Crystal & Space group & Functional & Remark & Energy per atom referenced to the P3m1 structure [meV per atom] \\
\hline
CuAu-I ordered As2GaIn & #115 & WC & doubtful: it includes the strain energy of another functional's geometry & -18.67 \\
NiRu & #221 & PET-OMat-S (machine-learned potential) & - & 122.3 \\